Simulation summary

- CrMn3Ni2 [Amm2]: PBEsol E_f 0.04 eV atom⁻¹
- rhombohedral InGa7P8 [R3m, No. 160], point defect Te_P (site 3 of 8), 1 out of 24: HSE06 substitution energy E_sub 1.73 eV
- tetragonal ScAlN2 (101) surface [P4/nmm, No. 129], 11.5 Å thick film: HSE06 average nearest-neighbour interatomic distance 1.953 Å, slab thickness between the outermost nuclei 11.11 Å, shortest interatomic distance d_min 1.798 Å
- tetragonal V2Ir3Al (110) surface [P4/mmm, No. 123], 3.9 Å thick film: HSE06 theoretical energy gap 0.00 eV
- orthorhombic MnFe14Ga [Cmmm, No. 65], neutral point defect Vac_Fe (site 3 of 6), 32-atom supercell, referenced to the pure elements: MACE-MPA-0 (machine-learned potential) E_f 1.44 eV
- tetragonal V3S2 [I4/mmm, No. 139]: rVV10 (remark: without LO-TO splitting) top zone-centre optical mode 392 cm^-1
- rhombohedral Sc2SeS (11-20) surface [R3m, No. 160], 5.5 Å thick film: r²SCAN surface energy γ 1.12 J m⁻²
- rhombohedral Bi2PoSe2 [R3m, No. 160], nanosheet, 1 layer thick: rVV10 E_f -0.21 eV atom⁻¹
- anticotunnite dilithium oxide, point defect Pd_Li (3-fold site), Pd doping level: 6.25%: PBEsol+SOC total spin moment per cell 0.993 μB, maximum site-projected spin moment 0.626 μB, maximum absolute site-resolved orbital moment m_orb 0.045 μB
- monoclinic La6GeSe5 (010) surface [C2/m, No. 12], 19.3 Å thick film: r²SCAN WF 2.31 eV
- hexagonal Ta3NbCo12 [P-6m2, No. 187]: PBEsol electronic DOS in a window of about ±0.4 eV centered on the Fermi energy 1.093 states/eV per atom
- La3Rh4Ga2 [C2/m], neutral Rh-on-Ga antisite, 27-atom cell: PBEsol electronic DOS in a window of about ±0.4 eV centered on the Fermi energy 0.640 states/eV per atom
- tetragonal Nb4VIr5 (110) surface [P4/mmm, No. 123], 6.0 Å thick film: rev-vdW-DF2 (remark: doubtful: it includes the strain energy of another functional's geometry) surface energy γ 3.09 J m⁻²
- LaY3In2 [Pmc21], (110) surface, 4.7 Å film: HSE12 theoretical energy gap 0.00 eV
- HfNiGe2 [P4/nmm], (100) surface, 5.7 Å film: r²SCAN surface energy γ 1.81 J m⁻²
- B6P5As [Cm], neutral P vacancy (site 1 of 5), 24-atom cell: r²SCAN+rVV10 total spin moment per cell 1 μB, maximum site-projected spin moment 0.334 μB